r2SCAN meta-GGA predicts that Co2NiGe (P4/mmm, #123) has a lowest optical phonon at the zone centre (negative if imaginary) of 145.1 cm⁻¹.
DFT (PBEsol) predicts that NpFe2Si2 (I4/mmm, #139) has a lowest optical phonon at the zone centre (negative if imaginary) of 100.0 cm⁻¹.
PET-OMat-S (machine-learned potential) predicts that MnCr3Te4 (P-42m, #111) has a lowest optical phonon at the zone centre (negative if imaginary) of 31.02 cm⁻¹.
SevenNet-0 (machine-learned potential) predicts that YAl2Ga6 (P6/mmm) has a lowest optical phonon at the zone centre (negative if imaginary) of -32.17 cm⁻¹.
MACE-MPA-0 (machine-learned potential) predicts that BaBi2O4 (Cmcm, #63) has a lowest optical phonon at the zone centre (negative if imaginary) of -133.6 cm⁻¹.
DFT (PBEsol) gives Pd2NiSn4 (R-3m, #166) a lowest optical phonon at the zone centre (negative if imaginary) of 67.37 cm⁻¹.
PET-OMat-S (machine-learned potential) predicts that ZnCu4In (F-43m, #216) has a lowest optical phonon at the zone centre (negative if imaginary) of 54.18 cm⁻¹.
DFT (PBEsol) predicts that K2H2Te (C2/c, #15) has a lowest optical phonon at the zone centre (negative if imaginary) of -88.56 cm⁻¹, a mean electronic relative permittivity of 3.657 and a long-wavelength refractive index (mean over directions) of 1.912.
BEEF-vdW predicts that CS2 (Cmce, #64) has a lowest optical phonon at the zone centre (negative if imaginary) of 32.00 cm⁻¹.
DFT (PBEsol) gives Ti10Mn8FeMo (I4/mmm, #139) a lowest optical phonon at the zone centre (negative if imaginary) of 55.97 cm⁻¹.
SevenNet-l3i5 (machine-learned potential) predicts that Zn4NiMnGa2 (P4/mmm, #123) (remark: not the ground state) has a lowest optical phonon at the zone centre (negative if imaginary) of -59.91 cm⁻¹.
MACE-MPA-0 (machine-learned potential) predicts that Ti2Ag3Al3 (Pmmm, #47) has a lowest optical phonon at the zone centre (negative if imaginary) of 63.22 cm⁻¹.
EAM (force field) gives MoPt4 (I4/mmm, #139) a lowest optical phonon at the zone centre (negative if imaginary) of 57.19 cm⁻¹.
PET-OMat-S (machine-learned potential) gives wurtzite CdO a lowest optical phonon at the zone centre (negative if imaginary) of 65.58 cm⁻¹.
SOGGA11 gives YTiTaO6 (P-31c, #163) a lowest optical phonon at the zone centre (negative if imaginary) of 30.55 cm⁻¹.
MACE-MPA-0 (machine-learned potential) gives ScMn2Al4 (I4/mmm, #139) a lowest optical phonon at the zone centre (negative if imaginary) of 151.2 cm⁻¹.